At the HSEsol level, RuGa2 intermetallic in Fddd, #70 shows a calculated band gap of 0.60 eV. Experiment gives it an optical gap of 0.85 eV (298 K).

According to HSE06, the (110) surface of Hf2CuGa intermetallic in Fm-3m, #225 (thickness t = 9.2 Å) has a calculated band gap of 0.00 eV.

At the r2SCAN level, Ag3Al5 intermetallic in P4/mmm, #123 shows a calculated band gap of 0.00 eV.

According to PBEsol+DMFT, a (100) film of CoPt2Ni4 (about 8 Å thick (on the ordered crystal's own axes)) has a calculated band gap of 0.00 eV.

According to r2SCAN, the (100) surface of BaCo2Ga5 intermetallic in Immm, #71 (thickness t = 4.0 Å) has a calculated band gap of 0.00 eV.

At the HSEsol level, InTeS2(11-20) in R-3m, #166 (thickness t = 5.7 Å) shows a calculated band gap of 0.00 eV.

According to HISS, YGeBi(001) in Cmcm, #63 (thickness t = 12.4 Å) has a calculated band gap of 0.00 eV.

At the WC level, hafnium titanium selenide (HfTiSe4) in P2/m, #10 shows a calculated band gap of 0.00 eV.

According to HSE06, the (11-20) surface of magnesium lead sulfide (MgPb3S4) in R-3m, #166 (thickness t = 8.1 Å) has a calculated band gap of 2.45 eV.

According to rVV10, a sheet of In4Se3S in Pm, #6 (1L) has a calculated band gap of 1.36 eV.

At the r2SCAN level, a (001) film of Mo (roughly 8 angstroms thick) shows a calculated band gap of 0.00 eV.

According to SOGGA, InGa3PAs3(11-20) in R3m, #160 (thickness t = 4.0 Å) has a calculated band gap of 1.66 eV.

At the PBEsol level, a (100) film of La2Rh2Pd intermetallic (approximately 9 Å thick, indexed in the ordered unit cell, with Pr on the outermost La sites) shows a calculated band gap of 0.00 eV.

At the HISS+SOC level, the (100) surface of AgIn2AsSe2 in I-4m2 (6.4 Å film) (remark: doubtful: the run may have ended in a false, metastable or unconverged electronic or spin state) shows a calculated band gap of 0.15 eV.

According to WC, antifluorite Mg2Ge (remark: doubtful: the gap is so narrow that the bands may be crossed or inverted) has a calculated band gap of 0.09 eV. When Mg2Ge (Fm-3m) is measured, the band gap is 0.55 eV (polycrystal, thermal gap, extrapolated to 0 K).

At the HISS level, the (110) surface of CoAg3Zn4 intermetallic in P4/mmm, #123 (thickness t = 10.1 Å) shows a calculated band gap of 0.00 eV.

According to r2SCAN, CaRu2CP in Cmcm, #63 has a calculated band gap of 0.00 eV.

At the HSE06 level, Ti5IrGa2 in I4/mmm shows a calculated band gap of 0.00 eV.

At the HSE06 level, the (100) surface of Ta5Co intermetallic in C2/m, #12 (thickness t = 9.6 Å) shows a calculated band gap of 0.00 eV.

According to HSE12, the (001) surface of Pb2CdS3 in Cmcm (5.8 Å film) has a calculated band gap of 2.44 eV.

At the HISS level, the (100) surface of Ag7Cu2 in P-1 (4.8 Å film) shows a calculated band gap of 0.00 eV.

At the r2SCAN level, cobalt iridium palladium silicide (Co2IrPdSi2) in P-4m2, #115 shows a calculated band gap of 0.00 eV.

According to HISS, the (101) surface of platinum palladium germanide (Pt4Pd5Ge4) in I4/m, #87 (thickness t = 11.1 Å) has a calculated band gap of 0.00 eV.

According to HSE06, the (10-11) surface of trigonal BaSi2 in P-3m1 (11.6 Å film) has a calculated band gap of 0.00 eV. Experimentally, bulk BaSi2 (orthorhombic, BaSi2 type, Pnma) has a band gap of 1.3 eV (300 K, indirect; one of two listed values).